DFT results

| formula | symmetry | system | method | result |
|---|---|---|---|---|
| Mg-Au-Cu compound Mg2AuCu3 | R-3m, No. 166 | - | HSE06 | density of states N(E) averaged over approximately EF ± 0.2 eV 0.343 states/eV per atom |
| zirconium gold germanide (ZrAuGe2) | P4/mmm, No. 123 | - | LDA | density of states N(E) averaged over approximately EF ± 0.2 eV 0.393 states/eV per atom |
| Ti3Ir2Ga3 | P-62m | on the lattice of Ti3Co2Ga3 | PBEsol | density of states N(E) averaged over approximately EF ± 0.2 eV 0.398 states/eV per atom |
| Ti3MoIr2 | Cmmm | - | PBEsol | density of states N(E) averaged over approximately EF ± 0.2 eV 0.434 states/eV per atom |
| Li-Ru compound Li3Ru | P63/mmc, No. 194 | same cell size and shape as Mg3Ru | SOGGA | density of states N(E) averaged over approximately EF ± 0.2 eV 1.056 states/eV per atom; spin polarization near EF -71.18 %; largest on-site spin moment 1.281 μ_B |
| barium vanadium nitride (BaVN3) | Cmcm, No. 63 | under 16 GPa pressure | BLYP | density of states N(E) averaged over approximately EF ± 0.2 eV 0.175 states/eV per atom |
| Al-Pd compound AlPd2 | I4/mmm, No. 139 | - | PBEsol | density of states N(E) averaged over approximately EF ± 0.2 eV 0.368 states/eV per atom; avg. Fermi velocity vF 7.046 10⁵ m/s |
| In3AlN3As | P3m1 | - | rMS-RPBEl | density of states N(E) averaged over approximately EF ± 0.2 eV 0.072 states/eV per atom |
| yttrium platinum phosphide (Y2PtP) | Amm2, No. 38 | - | PBEsol | density of states N(E) averaged over approximately EF ± 0.2 eV 0.502 states/eV per atom; avg. Fermi velocity vF 3.867 10⁵ m/s; Hill-averaged shear modulus GH 55.16 GPa; E_VRH 141.8 GPa; unscreened plasma energy averaged over polarisation directions 3.501 eV; direction-averaged ρλ 19.89 10⁻¹⁶ Ω m² |
| La-Ir-Ga compound LaIrGa3 | I4mm, No. 107 | - | SCAN | density of states N(E) averaged over approximately EF ± 0.2 eV 0.532 states/eV per atom |
| Hf-Al compound HfAl7 | Fm-3m, No. 225 | - | rev-vdW-DF2 | density of states N(E) averaged over approximately EF ± 0.2 eV 0.537 states/eV per atom |
| Mo2GaC | C2/m | - | r2SCAN | density of states N(E) averaged over approximately EF ± 0.2 eV 0.872 states/eV per atom; avg. Fermi velocity vF 3.562 10⁵ m/s |